At the r2SCAN+D3(BJ) level, KCuF2 (P4/mmm) (remark: doubtful) shows a mean density of states in a window of roughly ±0.2 eV centred on E$_{F}$ of 0.098 states/eV per atom.

According to GGA-PBE, Sb3AgSn (Cm) (on the lattice of In3AgSn) has a mean density of states in a window of roughly ±0.2 eV centred on E$_{F}$ of 0.556 states/eV per atom.

At the DFT-LDA level, an atomically thin sheet of TiSnTaS$_{6}$ shows a mean density of states in a window of roughly ±0.2 eV centred on E$_{F}$ of 0.203 states/eV per atom.

According to LAK, PtAu (R$\bar{3}$m) has a mean density of states in a window of roughly ±0.2 eV centred on E$_{F}$ of 0.483 states/eV per atom and a Fermi velocity averaged over the Fermi surface of 7.518 10⁵ m/s.

According to PBEsol+D3(BJ), InSbO$_{2}$S$_{2}$ (Cmmm) (remark: doubtful) has a mean density of states in a window of roughly ±0.2 eV centred on E$_{F}$ of 0.056 states/eV per atom.

According to GGA-PBEsol, TaVC$_{2}$ (P4/mmm) (same cell size and shape as TaVN$_{2}$) has a mean density of states in a window of roughly ±0.2 eV centred on E$_{F}$ of 0.468 states/eV per atom and a Fermi velocity averaged over the Fermi surface of 5.518 10⁵ m/s.

According to WC, LuTl3 (Pm-3m) (remark: doubtful) has a mean density of states in a window of roughly ±0.2 eV centred on E$_{F}$ of 0.432 states/eV per atom.

At the r²SCAN level, beta-Tl (remark: doubtful) shows a mean density of states in a window of roughly ±0.2 eV centred on E$_{F}$ of 0.437 states/eV per atom.

According to PBE+SOC, bcc Ba has a mean density of states in a window of roughly ±0.2 eV centred on E$_{F}$ of 1.213 states/eV per atom and a Fermi velocity averaged over the Fermi surface of 3.941 10⁵ m/s.

According to revPBE, RuIr (P4/mmm) has a mean density of states in a window of roughly ±0.2 eV centred on E$_{F}$ of 0.958 states/eV per atom and a Fermi velocity averaged over the Fermi surface of 6.578 10⁵ m/s.

At the WC level, Hf2CSi (Imm2) shows a mean density of states in a window of roughly ±0.2 eV centred on E$_{F}$ of 0.731 states/eV per atom and a Fermi velocity averaged over the Fermi surface of 3.310 10⁵ m/s.

According to SCAN, perovskite SrCoO$_{3}$ ((001)-plane biaxial strain: -2.4%) has a mean density of states in a window of roughly ±0.2 eV centred on E$_{F}$ of 0.611 states/eV per atom, a spin polarization around the Fermi energy of -70.47 % and a largest single-site spin moment (m$_{max}$) of 2.135 μB. Experiment gives unstrained SrCoO3 (cubic perovskite, Pm-3m) an ordered moment of 2.1 μB (polycrystal, for Co, electrochemical synthesis).

At the GGA-PBE level, WTiSi$_{2}$ (Pmc2$_{1}$) (under uniaxial strain of -1% in the [001] direction) shows a mean density of states in a window of roughly ±0.2 eV centred on E$_{F}$ of 0.686 states/eV per atom.

At the DFT-LDA level, CdNSe$_{3}$ (C2/m) shows a mean density of states in a window of roughly ±0.2 eV centred on E$_{F}$ of 0.274 states/eV per atom.

According to rev-vdW-DF2, Pd$_{2}$Si (P$\bar{6}$2m) has a mean density of states in a window of roughly ±0.2 eV centred on E$_{F}$ of 0.233 states/eV per atom.

According to TPSS, MoP (F$\bar{4}$3m) has a mean density of states in a window of roughly ±0.2 eV centred on E$_{F}$ of 0.695 states/eV per atom, a Fermi velocity averaged over the Fermi surface of 2.766 10⁵ m/s, a spin polarization around the Fermi energy of -46.45 % and a largest single-site spin moment (m$_{max}$) of 0.761 μB.